Relaxed structures from a DFT study of interstitial O near the interface of amorphous ZrO2 on amorphous Al2O3

They can include metastable forms and reference structures, such as a clean host or a free molecule. Learned potentials proposed many of the starting structures, and made any amorphous part.

A periodic cell (Al52O159Zr40, charge +2), relaxed in HSE06:
251
Lattice="11 0 0 0 11 0 0 0 23.5601" pbc="T T T"
Al 7.775 5.682 0.014
O 0.728 4.438 0.176
Zr 0.053 6.49 0.238
Al 3.254 7.054 0.186
Zr 4.612 2.189 0.437
Zr 1.101 9.416 0.388
O 3.766 5.324 0.546
O 7.186 7.245 0.515
O 2.325 0.07 0.597
O 9.573 3.071 0.6
Zr 8.077 1.785 0.838
O 8.808 10.905 0.938
Zr 8.045 8.926 1.041
O 10.096 8.23 1.075
Zr 4.51 9.936 1.149
O 1.699 7.484 1.281
O 4.4 7.689 1.49
O 0.874 1.898 1.644
O 7.389 4.946 1.615
O 6.375 9.843 1.822
O 4.322 0.995 2.006
O 4.973 3.571 2.027
Zr 5.313 5.709 1.961
O 10.202 5.769 2.115
Zr 0.03 3.745 2.212
O 0.747 9.778 2.383
O 6.967 1.47 2.567
Zr 2.071 0.545 2.756
O 3.319 9.793 2.765
Zr 10.575 8.106 3.093
O 8.499 8.992 3.108
O 1.604 4.289 3.15
Zr 2.945 7.865 3.331
Zr 8.296 5.292 3.391
O 3.892 6.062 3.415
O 6.634 6.64 3.405
Zr 5.185 2.29 3.59
O 9.498 3.573 3.605
Zr 7.341 10.705 3.668
O 1.167 7.133 3.947
O 9.073 0.719 4.141
O 3.294 1.529 4.119
O 6.948 3.855 4.205
O 9.342 6.933 4.376
O 0.976 0.704 4.463
O 5.968 9.433 4.487
O 4.443 3.801 4.729
Zr 2.715 4.872 4.684
Zr 7.432 7.867 4.892
Zr 8.358 2.465 5.004
O 10.79 8.956 5.008
O 6.517 1.314 5.089
O 3.414 8.275 5.237
Zr 10.374 10.847 5.507
O 8.329 9.752 5.584
O 1.817 3.324 5.697
O 7.509 5.924 5.716
Zr 2.339 1.34 5.969
Zr 5.855 4.661 6.012
Zr 10.92 7.111 6.043
O 1.607 5.87 6.143
Zr 4.757 9.375 6.206
O 4.152 0.346 6.293
O 9.983 1.897 6.285
O 10.211 5.155 6.309
O 4.152 5.793 6.467
O 7.717 3.434 6.684
O 6.522 8.261 6.68
O 1.268 10.834 6.769
O 4.887 3.193 7.224
Zr 0.735 4.092 7.239
O 1.1 8.051 7.429
Zr 5.71 1.351 7.515
Zr 8.505 5.221 7.53
O 9.885 10.42 7.542
Zr 2.876 6.859 7.644
O 9.366 7.294 7.63
Zr 7.8 9.68 7.572
O 7.742 0.784 7.712
O 1.547 2.277 7.935
O 5.811 10.289 7.942
O 6.435 5.226 7.988
O 3.776 8.672 8.001
Zr 9.519 1.595 8.273
O 9.997 3.707 8.417
Zr 0.702 9.841 8.424
O 1.573 5.419 8.53
O 3.982 0.945 8.855
Zr 5.107 4.185 9.055
O 6.146 2.377 9.27
O 10.932 0.672 9.516
O 4.104 6.019 9.457
O 8.369 9.262 9.482
O 8.601 5.565 9.557
Zr 4.312 10.005 9.561
Zr 2.287 1.748 9.752
O 3.211 3.611 9.787
O 2.173 10.388 9.785
Zr 9.444 7.437 9.892
O 0.043 8.694 10.025
O 8.946 2.192 10.146
O 5.785 8.493 10.198
O 2.277 7.376 10.275
Zr 2.148 5.33 10.477
O 0.78 3.777 10.633
Zr 9.595 4.071 10.634
O 5.839 10.944 10.677
O 5.61 4.022 11.101
O 10.59 6.1 11.098
Zr 4.49 7.249 11.08
Zr 5.659 1.869 11.164
Zr 7.294 9.617 11.188
O 3.741 1.549 11.416
O 3.655 9.091 11.434
Zr 10.195 0.855 11.46
Zr 1.557 8.953 11.501
O 8.436 7.85 11.582
O 1.31 1.458 11.693
O 8.238 0.336 11.944
O 8.251 4.481 12.194
O 3.245 5.958 12.22
O 6.164 6.551 12.239
O 10.194 2.719 12.292
Al 0.889 3.187 12.325
Al 6.515 4.819 12.324
O 10.989 10.134 12.293
Al 2.747 1.242 12.865
Al 10.751 6.334 12.851
O 6.511 2.103 12.982
O 1.121 7.508 12.993
Al 7.556 7.36 13.104
O 0.681 4.837 13.171
O 6.977 9.109 13.168
O 2.15 10.505 13.43
Al 8.136 1.311 13.547
O 2.255 2.956 13.453
O 9.099 6.368 13.724
O 4.266 0.697 13.817
Al 2.7 6.702 13.766
O 9.819 0.71 13.904
Al 8.401 4.549 14.146
O 6.603 4.597 14.095
Al 0.357 10.682 14.053
O 3.577 8.238 14.165
Al 5.668 1.516 14.437
O 8.665 2.818 14.48
Al 3.612 10.08 14.455
O 7.047 0.429 14.748
Al 1.523 4.23 14.713
O 4.386 5.851 14.709
O 6.777 7.389 14.929
Al 6.878 9.644 14.86
O 0.913 1.274 14.956
Al 10.261 2.14 15.048
O 1.922 5.98 15.227
Al 4.908 7.517 15.173
Al 5.363 4.558 15.344
O 10.859 3.866 15.459
O 5.184 9.521 15.496
O 10.896 9.673 15.452
O 5.275 2.728 15.679
O 8.276 9.191 15.866
Al 2.299 1.579 15.975
O 2.463 3.413 15.981
O 8.456 5.226 15.973
O 3.175 10.988 15.992
Al 8.246 7.311 16.066
O 10.034 7.056 16.449
O 9.771 1.258 16.526
Al 10.283 5.187 16.596
Al 9.389 10.447 16.554
Al 0.088 8.456 16.727
O 4.234 7.325 16.843
Al 2.475 6.364 16.942
O 5.843 4.852 17.08
Al 4.387 10.346 17.197
Al 5.617 2.365 17.458
Al 7.619 4.742 17.496
O 0.866 5.316 17.5
O 1.633 7.913 17.457
O 7.338 7.127 17.633
O 5.484 0.65 17.66
O 2.216 1.872 17.689
O 7.369 2.887 17.651
Al 2.035 3.739 17.747
Al 8.685 1.733 17.784
O 8.136 0.077 17.871
O 10.333 9.649 17.856
Al 5.576 7.564 17.989
O 9.61 4.444 18.148
O 3.209 5.133 18.06
O 5.468 9.284 18.207
O 2.891 10.213 18.446
O 4.539 3.067 18.701
Al 4.889 4.886 18.663
Al 6.802 10.348 18.762
Al 2.157 0.72 18.919
Al 2.109 8.728 18.977
O 1.033 3.536 19.239
O 7.591 5.199 19.237
Al 0.074 5.128 19.255
O 5.241 6.528 19.333
O 9.346 2.119 19.411
Al 8.051 7.034 19.395
O 0.543 0.755 19.536
O 7.71 8.93 19.55
Al 10.506 10.319 19.495
O 9.797 6.803 19.674
Al 8.692 3.909 19.773
O 0.641 9.037 19.932
Al 0.102 2.409 20.245
O 1.144 6.234 20.178
O 3.027 7.957 20.235
O 6.699 0.396 20.273
O 2.881 1.618 20.302
Al 4.003 3.136 20.506
O 5.31 4.429 20.509
Al 8.23 1.259 20.704
Al 0.044 7.546 20.675
O 9.405 10.829 20.734
O 7.632 2.978 20.824
O 10.16 4.126 20.782
Al 2.722 6.228 21.014
O 3.776 10.697 21.032
Al 5.786 6.071 21.13
O 7.255 7.057 21.051
O 2.782 0.643 21.325
O 2.943 4.398 21.292
Al 7.274 8.789 21.26
Al 4.012 8.669 21.53
Al 5.427 0.281 21.557
O 5.009 2.174 21.635
O 5.633 9.373 21.552
Al 6.332 3.459 21.842
O 4.354 6.873 21.923
O 0.327 2.35 22.064
O 0.116 7.986 22.377
O 8.373 1.2 22.451
O 6.527 5.088 22.503
O 8.312 9.311 22.554
Al 9.378 10.75 22.611
Al 10.32 3.805 22.659
O 1.982 6.256 22.668
O 9.437 5.455 22.971
O 0.098 10.915 23.041
Al 2.486 4.461 23.088
O 3.166 8.845 23.12
O 5.21 0.289 23.312
Al 1.233 1.446 23.447
O 2.74 2.688 23.397
O 6.525 2.737 23.51

A periodic cell (Al52O158Zr40), relaxed in r2SCAN:
250
Lattice="11 0 0 0 11 0 0 0 23.5601" pbc="T T T"
O 0.712 4.508 0.13
Zr 0.023 6.56 0.145
Al 3.281 7.133 0.084
Zr 4.635 2.247 0.423
Zr 1.12 9.464 0.386
O 9.619 3.085 0.508
O 3.727 5.405 0.545
O 7.101 7.267 0.471
O 2.318 0.146 0.574
Zr 8.14 1.776 0.817
O 10.114 8.288 1.044
Zr 4.495 9.977 1.047
Zr 8.05 8.921 1.075
O 1.679 7.544 1.256
O 4.387 7.764 1.414
O 8.625 10.928 1.399
O 7.436 4.991 1.577
O 0.863 1.941 1.661
O 6.325 9.822 1.769
Zr 5.346 5.778 1.879
O 4.346 1.064 1.989
O 5.006 3.66 1.998
O 10.226 5.864 2.102
Zr 0.014 3.808 2.156
O 0.777 9.798 2.396
O 6.965 1.601 2.564
O 3.343 9.862 2.709
Zr 2.099 0.595 2.767
O 1.621 4.316 3.084
Zr 10.646 8.038 3.059
O 8.511 8.934 3.12
Zr 2.978 7.92 3.251
Zr 8.286 5.332 3.389
O 3.943 6.129 3.374
O 6.655 6.701 3.364
Zr 7.427 10.782 3.485
Zr 5.202 2.373 3.59
O 9.5 3.597 3.562
O 1.256 7.053 3.907
O 3.315 1.589 4.118
O 9.107 0.739 4.171
O 6.948 3.913 4.213
O 9.388 6.94 4.393
O 1.004 0.743 4.474
O 6.05 9.54 4.455
Zr 2.672 4.99 4.624
O 4.416 3.896 4.706
Zr 7.459 7.939 4.873
Zr 8.37 2.496 5.018
O 10.898 8.954 4.968
O 6.532 1.393 5.093
O 3.434 8.383 5.155
Zr 10.422 10.836 5.515
O 8.453 9.702 5.624
O 1.83 3.394 5.661
O 7.505 5.974 5.714
Zr 2.367 1.405 5.989
Zr 5.818 4.743 6.007
Zr 10.895 7.148 6.076
O 1.596 5.921 6.171
Zr 4.78 9.441 6.153
O 4.187 0.413 6.271
O 10.04 1.957 6.278
O 10.187 5.171 6.294
O 4.155 5.907 6.446
O 7.709 3.451 6.711
O 6.516 8.31 6.667
O 1.324 10.857 6.78
O 4.865 3.24 7.213
Zr 0.736 4.127 7.219
Zr 5.758 1.407 7.491
Zr 8.484 5.244 7.54
O 1.1 8.088 7.46
O 9.366 7.341 7.634
Zr 7.827 9.701 7.575
O 9.94 10.457 7.567
O 7.794 0.814 7.666
Zr 2.877 6.904 7.694
O 1.549 2.322 7.927
O 5.833 10.35 7.94
O 6.419 5.274 7.999
O 3.762 8.743 7.974
Zr 9.572 1.618 8.262
O 10.002 3.744 8.427
Zr 0.755 9.878 8.459
O 1.541 5.453 8.553
O 3.95 0.99 8.836
Zr 5.101 4.184 9.072
O 6.153 2.383 9.285
O 4.102 6.05 9.437
O 10.998 0.733 9.539
O 8.411 9.314 9.497
O 8.604 5.603 9.568
Zr 4.312 10.061 9.551
Zr 2.255 1.78 9.789
O 3.21 3.646 9.8
O 2.192 10.43 9.843
Zr 9.477 7.465 9.907
O 0.072 8.717 10.045
O 8.947 2.19 10.133
O 5.803 8.515 10.16
O 2.307 7.425 10.281
Zr 2.123 5.355 10.506
O 0.817 3.728 10.633
Zr 9.62 4.076 10.617
O 5.824 10.969 10.684
O 5.606 4.033 11.119
O 10.67 6.086 11.085
Zr 4.494 7.286 11.076
Zr 7.289 9.642 11.185
Zr 5.679 1.887 11.254
Zr 10.161 0.885 11.487
O 3.742 1.578 11.461
O 3.692 9.13 11.467
O 8.476 7.866 11.593
Zr 1.567 8.978 11.571
O 1.301 1.459 11.757
O 8.162 0.413 11.941
O 8.261 4.469 12.137
O 3.271 5.932 12.207
O 6.195 6.594 12.192
O 10.193 2.763 12.289
Al 6.547 4.868 12.283
O 10.921 10.12 12.284
Al 0.902 3.192 12.361
Al 2.754 1.242 12.921
Al 10.799 6.302 12.861
O 1.151 7.479 13.021
O 6.406 2.079 13.111
Al 7.58 7.366 13.115
O 0.722 4.813 13.192
O 6.999 9.117 13.158
O 2.098 10.47 13.353
O 2.24 2.921 13.534
Al 8.063 1.347 13.574
O 9.137 6.333 13.68
O 9.804 0.758 13.848
Al 2.762 6.602 13.806
O 4.202 0.655 13.907
O 6.672 4.721 14.039
Al 0.312 10.685 14.039
Al 8.442 4.574 14.128
O 3.539 8.201 14.142
Al 3.531 10.005 14.404
O 8.645 2.843 14.475
Al 5.577 1.431 14.685
O 4.402 5.93 14.67
O 7.08 0.416 14.78
Al 1.549 4.076 14.834
Al 6.884 9.651 14.848
O 6.795 7.373 14.914
O 0.862 1.203 15.045
Al 10.229 2.135 15.07
Al 4.911 7.586 15.194
Al 5.451 4.707 15.286
O 1.972 5.817 15.252
O 5.183 9.497 15.408
O 10.82 9.652 15.384
O 5.213 2.973 15.517
O 10.839 3.849 15.462
O 8.259 9.168 15.849
O 2.939 10.666 15.945
O 8.442 5.237 15.969
Al 8.228 7.313 16.097
Al 2.188 1.284 16.212
O 2.373 3.154 16.168
O 10.01 7.084 16.382
O 9.657 1.234 16.495
Al 9.337 10.434 16.523
Al 10.252 5.19 16.598
Al 0.076 8.469 16.672
O 5.209 0.844 16.811
O 4.365 7.441 16.879
Al 2.245 6.232 16.992
O 5.885 4.931 17.064
Al 4.362 10.298 17.062
Al 5.482 2.49 17.239
O 1.644 7.915 17.327
O 7.234 2.841 17.516
Al 7.661 4.647 17.495
O 0.717 5.488 17.541
Al 8.521 1.672 17.737
O 7.384 7.202 17.691
O 10.36 9.71 17.805
O 8.027 10.995 17.808
O 2.509 1.505 17.923
Al 2.542 3.355 17.948
Al 5.655 7.708 18.02
O 9.575 4.346 18.085
O 3.209 5.167 18.052
O 5.617 9.473 18.156
O 3.064 10.067 18.39
O 4.422 3.141 18.557
Al 4.92 5.013 18.619
Al 2.182 8.66 18.85
Al 7.007 10.195 18.95
O 1.167 3.527 19.121
Al 0.153 5.038 19.217
O 7.619 5.108 19.237
O 9.124 2.06 19.318
Al 2.688 0.486 19.448
O 5.337 6.626 19.358
Al 10.705 10.37 19.414
Al 8.026 6.927 19.458
O 9.762 6.82 19.643
O 0.864 0.624 19.739
O 7.7 8.801 19.744
Al 8.814 3.835 19.768
O 0.71 8.979 19.809
O 1.147 6.226 20.15
O 3.064 7.916 20.157
O 6.696 0.429 20.251
Al 0.997 2.3 20.386
O 5.33 4.446 20.418
O 2.753 1.996 20.454
Al 3.975 3.215 20.568
Al 0.034 7.544 20.576
O 9.446 10.78 20.556
Al 8.259 1.286 20.712
O 10.258 4.232 20.728
O 3.744 10.629 20.77
Al 2.703 6.307 21.002
O 7.831 3.049 21.052
Al 5.707 6.077 21.173
O 7.284 6.91 21.191
O 2.981 4.519 21.34
Al 5.276 0.278 21.443
Al 3.963 8.87 21.389
Al 7.252 8.642 21.453
O 5.066 2.222 21.578
O 5.671 9.352 21.684
Al 6.373 3.454 21.85
O 4.321 6.95 21.938
O 0.438 2.403 22.089
O 0.052 8.059 22.279
Al 9.518 10.621 22.315
O 8.45 1.004 22.475
Al 10.331 3.846 22.546
O 6.341 5.059 22.598
O 1.944 6.349 22.646
O 8.406 9.285 22.603
O 9.395 5.491 22.933
O 3.11 8.923 23.041
Al 2.477 4.542 23.108
O 0.057 10.952 23.063
O 5.104 0.346 23.22
O 2.753 2.769 23.428
Al 1.261 1.527 23.488
O 6.58 2.693 23.5
Al 7.723 5.712 23.498

A periodic cell (Al104O317Zr80, charge +2), relaxed in HSE06:
501
Lattice="11 11 0 -11 11 0 0 0 23.5601" pbc="T T T"
Al -3.239 16.71 0.012
Al 3.29 7.096 0.063
O 0.722 4.468 0.161
Zr 0.055 6.526 0.192
O 0.711 15.499 0.172
Zr 0.021 17.538 0.215
Al 3.234 18.12 0.215
O -3.845 7.275 0.447
Zr 1.125 9.443 0.387
Zr 4.613 13.22 0.409
Zr 1.076 20.461 0.392
O 3.75 5.36 0.518
O 7.167 7.263 0.545
Zr -6.376 13.231 0.451
O -1.396 14.073 0.535
O -1.422 3.107 0.6
O -8.69 11.108 0.599
O 2.3 11.134 0.584
O 3.744 16.398 0.582
Zr -2.898 12.797 0.832
Zr 8.102 12.802 0.823
O 8.819 10.926 0.922
Zr 8.036 8.953 1.032
O -0.885 8.264 1.065
Zr -2.937 8.912 1.061
Zr -6.522 9.973 1.144
Zr 4.519 9.963 1.057
O -0.915 19.27 1.071
O 1.693 7.516 1.229
O 1.673 18.548 1.311
O 4.403 7.735 1.403
O -2.432 10.939 1.403
O -6.63 7.737 1.518
O 0.869 1.94 1.634
O -3.601 5 1.602
O -3.596 15.968 1.619
O 0.866 12.934 1.69
O -4.684 9.762 1.791
O 6.376 9.906 1.773
Zr 5.322 5.75 1.898
Zr -5.685 5.748 1.963
O -6.695 12.041 2.011
O 4.355 12.038 1.982
O -6.027 14.626 2.018
O 4.991 14.622 2.013
O -0.769 5.832 2.108
O -0.802 16.819 2.118
Zr 0.029 3.79 2.194
Zr 0.005 14.795 2.191
O 0.794 9.766 2.392
O 0.713 20.837 2.379
O 6.994 12.515 2.557
O -4.075 12.583 2.586
O 3.348 9.835 2.683
O -7.706 9.838 2.778
Zr -8.934 11.594 2.756
Zr 2.086 11.559 2.761
O 1.611 4.303 3.134
Zr -0.365 8.05 3.08
O -2.498 8.933 3.114
O 8.493 9.027 3.1
O 1.586 15.33 3.136
Zr -0.417 19.127 3.081
Zr 2.973 7.909 3.251
Zr 2.95 18.898 3.324
Zr -2.713 5.333 3.399
O 3.918 6.116 3.366
O -4.358 6.684 3.388
O 6.639 6.682 3.396
Zr -3.578 10.761 3.448
Zr -2.717 16.324 3.399
O 3.9 17.092 3.424
O -1.5 3.614 3.591
Zr 7.345 10.745 3.648
Zr 5.196 13.325 3.563
Zr -5.829 13.359 3.618
O -1.522 14.586 3.581
O 1.248 7.077 3.89
O 1.174 18.165 3.96
O 9.083 11.746 4.13
O 3.311 12.538 4.113
O -7.718 12.592 4.12
O -1.945 11.719 4.201
O -4.053 14.914 4.229
O 6.95 14.89 4.189
O -1.616 6.941 4.387
O -1.652 17.97 4.376
O 5.981 9.483 4.471
O -4.935 9.562 4.473
O -10.025 11.749 4.464
O 0.989 11.703 4.464
Zr 2.685 4.976 4.649
O 4.444 14.824 4.716
O -6.578 14.9 4.713
Zr 2.711 15.892 4.662
Zr -3.536 7.937 4.879
Zr 7.438 7.91 4.875
O -0.113 8.95 4.976
Zr -2.655 13.491 5.029
Zr 8.366 13.492 4.984
O -0.199 19.985 5
O 3.43 8.375 5.149
O 6.526 12.347 5.066
O -7.539 8.318 5.215
O -4.522 12.447 5.153
Zr -0.605 10.83 5.526
Zr 10.38 10.87 5.503
O -2.526 9.655 5.649
O 8.341 9.784 5.583
O 1.836 3.394 5.689
O -3.476 5.959 5.691
O 1.819 14.344 5.682
O -3.484 16.974 5.72
Zr -8.667 12.393 5.967
Zr 2.34 12.364 5.966
Zr -5.163 15.737 6.007
Zr 5.866 15.695 5.991
Zr -0.062 18.14 6.034
Zr -0.098 7.151 6.084
O 1.629 16.894 6.135
O 1.603 5.93 6.166
Zr -6.207 9.442 6.159
Zr 4.754 9.409 6.188
O -1.016 1.922 6.272
O -0.782 5.172 6.3
O -6.854 11.399 6.277
O 4.152 11.386 6.318
O -0.984 12.923 6.281
O -0.771 16.187 6.309
O 4.157 5.889 6.465
O 4.171 16.823 6.458
O -3.277 3.464 6.662
O -4.479 8.312 6.657
O 6.519 8.303 6.664
O -3.246 14.479 6.703
O -9.729 10.869 6.768
O 1.28 10.854 6.777
Zr 0.745 4.128 7.231
O 4.91 14.229 7.214
O -6.111 14.251 7.202
Zr 0.758 15.122 7.238
Zr -5.26 12.405 7.448
O 1.126 19.079 7.417
Zr -2.486 5.235 7.521
O 1.103 8.093 7.458
O 9.895 10.444 7.54
Zr 5.718 12.384 7.528
Zr -2.484 16.263 7.524
O -1.601 7.295 7.644
Zr -3.185 9.717 7.571
Zr 7.806 9.705 7.568
O -1.084 10.463 7.58
Zr 2.91 17.894 7.627
O -1.614 18.332 7.626
Zr 2.867 6.893 7.686
O -3.227 11.818 7.664
O 7.752 11.811 7.703
O 1.55 2.308 7.921
O -5.177 10.35 7.909
O 1.585 13.309 7.935
O -4.547 5.27 7.964
O -7.201 8.715 7.971
O 3.768 8.716 7.984
O 5.819 10.321 7.951
O -4.56 16.271 7.986
Zr -1.463 1.607 8.26
Zr -1.449 12.624 8.262
O -1.001 3.725 8.406
O -0.96 14.734 8.426
Zr 0.722 20.862 8.424
O 1.564 5.441 8.542
Zr 0.73 9.883 8.453
O 1.592 16.459 8.525
O -7.011 11.987 8.843
O 4.016 11.993 8.914
Zr -5.884 15.212 9.041
Zr 5.127 15.23 9.038
O -4.839 13.408 9.233
O 6.174 13.42 9.261
O 4.105 6.043 9.445
O 4.122 17.064 9.444
O -0.049 0.687 9.507
O -2.628 9.266 9.474
O 8.38 9.278 9.478
Zr -6.677 10.041 9.533
O -0.012 11.735 9.528
O -2.373 16.594 9.546
O -2.39 5.581 9.552
Zr 4.321 10.034 9.561
Zr -8.702 12.765 9.741
O 3.22 3.633 9.784
O -8.807 10.413 9.769
O 2.194 10.43 9.805
Zr 2.27 12.793 9.79
O 3.246 14.643 9.757
Zr -1.542 7.451 9.899
Zr -1.529 18.457 9.898
O 0.053 8.72 10.035
O 0.072 19.705 10.027
O -2.037 2.197 10.13
O -2.044 13.204 10.13
O -5.214 8.518 10.186
O 5.786 8.516 10.18
O 2.29 7.399 10.262
O 2.308 18.404 10.312
Zr 2.148 5.342 10.483
Zr 2.182 16.344 10.47
O 0.791 3.772 10.616
Zr -1.394 4.075 10.616
O -5.138 10.969 10.646
Zr -1.379 15.086 10.628
O 5.827 10.962 10.714
O 0.853 14.768 10.656
O -0.386 6.105 11.082
Zr -6.514 7.292 11.091
Zr 4.495 7.272 11.072
Zr -5.334 12.893 11.129
Zr 5.618 12.9 11.137
O -5.383 15.044 11.079
O 5.616 15.056 11.08
O -0.374 17.09 11.104
Zr -3.702 9.635 11.185
Zr 7.298 9.628 11.182
Zr -0.799 0.857 11.448
O -7.328 9.138 11.437
O 3.663 9.108 11.436
O -7.247 12.557 11.416
Zr 1.559 8.971 11.528
Zr -0.798 11.888 11.471
O 3.705 12.632 11.459
Zr 1.575 19.957 11.54
O -2.546 7.871 11.59
O -2.545 18.864 11.576
O 1.318 1.455 11.682
O 1.3 12.476 11.746
O 8.244 11.343 11.92
O -2.763 11.356 11.936
O -2.741 15.49 12.148
O -2.738 4.487 12.163
O 3.259 5.954 12.197
O -4.822 6.576 12.217
O 6.179 6.575 12.209
O 3.268 16.936 12.213
O -0.8 2.723 12.276
Al 0.896 3.182 12.308
Al -4.468 4.847 12.294
O -0.019 10.143 12.287
O -0.804 13.767 12.26
Al -4.463 15.843 12.292
O -0.022 21.133 12.289
Al 0.898 14.216 12.377
Al -0.236 6.331 12.84
Al -8.248 12.239 12.861
Al 2.74 12.254 12.92
O 6.493 13.112 12.945
Al -0.212 17.309 12.869
O 1.135 7.501 12.979
O -4.508 13.12 12.959
O 1.15 18.489 13.014
O 0.693 4.832 13.145
Al -3.442 7.376 13.11
Al -3.424 18.363 13.102
O -4.034 9.124 13.158
O 7.004 9.116 13.158
O 0.697 15.821 13.239
O 2.253 2.951 13.442
O -8.864 10.491 13.405
O 2.132 10.513 13.42
Al 8.121 12.323 13.516
Al -2.868 12.352 13.53
O 2.22 13.923 13.559
O -1.885 6.358 13.703
O -1.884 17.351 13.693
Al 2.736 6.675 13.759
O -6.763 11.698 13.846
O 4.271 11.676 13.808
Al 2.746 17.623 13.806
O 9.803 11.72 13.88
O -1.155 11.772 13.854
Al -10.663 10.687 14.049
O -4.379 4.62 14.059
Al -2.585 4.561 14.119
O 3.568 8.234 14.126
Al 0.342 10.696 14.059
O -4.37 15.648 14.059
Al -2.58 15.582 14.147
O -7.429 8.216 14.163
Al 3.61 10.059 14.423
Al -5.355 12.545 14.426
Al 5.654 12.533 14.409
O -2.352 2.825 14.45
Al -7.415 10.058 14.457
O -2.33 13.848 14.456
Al 1.515 4.205 14.7
O 4.392 5.892 14.664
O -3.956 11.465 14.722
O 7.036 11.452 14.723
O 4.4 16.867 14.689
Al -4.138 9.689 14.841
Al 6.877 9.671 14.841
O 0.888 1.275 14.942
O -4.218 7.367 14.91
O 6.789 7.379 14.913
Al 1.531 15.125 14.857
Al -0.764 2.141 15.03
O 0.865 12.209 15.099
Al -0.76 13.146 15.098
O 1.931 5.945 15.199
Al -6.087 7.538 15.193
Al 4.915 7.559 15.156
Al -5.608 15.622 15.305
Al 5.403 15.598 15.322
O 1.966 16.876 15.271
O -0.169 3.872 15.419
O 5.193 9.495 15.436
O -0.157 9.642 15.396
O -0.138 20.696 15.45
O -5.818 9.538 15.472
O -0.154 14.855 15.518
O -5.776 13.826 15.578
O 5.289 13.771 15.637
O -2.742 9.186 15.82
O 8.241 9.217 15.875
O 2.423 3.381 15.982
O -2.556 5.224 15.959
O -7.922 10.909 15.983
O 3.134 10.864 15.955
Al -8.732 12.537 15.986
O -2.553 16.242 15.978
Al -2.773 7.322 16.066
Al -2.783 18.334 16.091
Al 2.204 12.373 16.218
O 2.411 14.215 16.167
O -0.988 7.057 16.438
O -1.008 18.115 16.398
Al -1.665 10.439 16.539
O -1.356 12.234 16.499
O 9.728 12.268 16.509
Al -0.735 5.184 16.573
Al 9.366 10.455 16.554
Al -0.737 16.224 16.63
Al 0.067 8.464 16.687
Al 0.072 19.478 16.73
O 4.228 7.322 16.821
Al 2.468 6.346 16.903
O -6.69 7.388 16.86
Al 2.296 17.305 17.015
O -5.171 15.882 17.067
O 5.864 15.897 17.058
Al 4.335 10.319 17.199
Al -6.635 10.373 17.188
O 1.595 7.867 17.384
Al 5.572 13.364 17.409
Al -5.476 13.461 17.363
O 1.655 18.988 17.421
Al -3.375 4.706 17.477
O 0.838 5.291 17.48
O -5.697 11.786 17.463
O -3.722 13.893 17.518
Al -3.369 15.713 17.509
O 5.42 11.663 17.626
O 7.324 13.873 17.645
O 0.741 16.563 17.551
Al 2.02 3.728 17.746
O -3.641 7.199 17.652
Al -2.481 12.688 17.744
O -8.819 12.858 17.694
O -3.681 18.126 17.651
O -0.648 9.703 17.815
O -2.973 11.004 17.803
Al 8.649 12.724 17.782
O 8.103 11.074 17.879
O 2.52 12.552 17.924
O -0.676 20.683 17.857
O 3.19 5.142 18.04
Al 5.566 7.563 17.98
Al -5.393 7.656 17.999
Al 2.56 14.396 17.957
O -1.423 4.41 18.116
O 5.492 9.284 18.138
O -1.382 15.436 18.142
O 3.203 16.182 18.07
O -5.491 9.385 18.246
O 2.936 10.068 18.377
O -8.092 10.234 18.476
O 4.427 14.16 18.574
Al 4.898 15.985 18.634
Al 4.882 4.916 18.651
O -6.489 14.118 18.7
Al 6.782 10.326 18.777
Al 2.107 8.655 18.895
Al -4.09 10.261 18.896
Al -8.834 11.731 18.948
Al 2.114 19.747 18.971
O 1.182 14.559 19.125
O 1.008 3.532 19.236
Al 0.047 5.118 19.233
O -3.425 5.186 19.211
Al 0.182 16.062 19.218
O 5.233 6.536 19.338
O -5.704 6.605 19.346
O -1.869 13.102 19.316
O -3.383 16.149 19.252
O -1.679 2.104 19.402
Al -2.964 6.995 19.411
Al -0.326 10.39 19.424
Al 2.645 11.513 19.438
Al -2.999 18.015 19.433
Al -0.492 21.33 19.498
O 0.551 0.766 19.577
O -1.216 6.749 19.648
O 7.612 8.919 19.592
O -3.261 8.873 19.665
O 0.828 11.656 19.707
O -1.28 17.949 19.703
Al -2.331 3.887 19.755
Al -2.179 14.887 19.782
O 0.641 8.978 19.85
O 0.656 20.066 19.93
Al 0.078 2.413 20.25
O 1.119 6.201 20.165
O 3.006 7.897 20.171
O -7.957 8.006 20.248
O 1.134 17.287 20.179
O -4.248 11.439 20.289
O 6.619 11.4 20.264
O -8.066 12.623 20.306
Al 0.959 13.329 20.387
O 5.268 15.457 20.444
O 2.71 13.005 20.462
Al -6.951 14.156 20.508
O -5.628 15.432 20.521
Al 0.03 7.528 20.626
O -1.536 10.837 20.597
Al 3.918 14.229 20.599
O 9.366 10.815 20.708
Al 8.17 12.237 20.691
Al -2.704 12.328 20.719
O -0.717 15.246 20.747
Al 0.005 18.58 20.658
O -0.876 4.111 20.774
O 3.672 10.621 20.75
O 7.585 13.968 20.781
Al 2.711 6.245 20.982
O -7.147 10.71 21.037
Al 2.686 17.32 21.05
Al -5.25 6.077 21.137
O -3.716 6.985 21.11
O -3.149 14.076 21.078
O -3.785 18.038 21.103
Al 5.726 6.096 21.177
O 2.972 4.418 21.272
Al 7.211 8.78 21.305
O -8.159 11.64 21.322
Al -3.703 8.704 21.374
Al 3.914 8.861 21.384
Al 5.2 11.26 21.433
O 2.933 15.531 21.373
Al -6.963 8.722 21.539
O -5.31 9.384 21.606
Al -5.509 11.315 21.584
O -5.929 13.197 21.63
O 4.984 13.231 21.627
O 5.601 9.366 21.663
Al 6.319 14.44 21.828
O -6.643 6.925 21.941
O 4.296 6.918 21.92
Al -4.618 14.504 21.87
O 0.339 2.383 22.064
O 0.418 13.395 22.108
O 0.068 8.011 22.322
Al -1.497 10.666 22.349
O 8.43 12.245 22.428
O 0.094 19.039 22.37
O -4.539 5.062 22.509
O -2.593 12.026 22.501
O 1.952 6.271 22.63
O -2.599 9.313 22.589
O 8.305 9.322 22.556
Al 9.376 10.759 22.583
Al -0.672 14.846 22.572
O -4.575 16.12 22.602
Al -0.687 3.824 22.65
O 1.959 17.35 22.707
O -1.582 5.472 22.957
O 3.098 8.902 23.048
O -10.905 10.949 23.016
O -1.585 16.491 22.966
Al 2.485 4.488 23.066
O -7.83 8.897 23.128
O 0.043 10.936 23.103
Al 2.473 15.541 23.144
O 5.063 11.33 23.216
O -5.785 11.327 23.329
Al 1.235 1.482 23.441
O -8.25 13.716 23.383
Al -3.255 5.697 23.535
Al 1.242 12.523 23.512
O -4.449 13.732 23.526
O 6.545 13.721 23.495
O 2.742 13.769 23.458
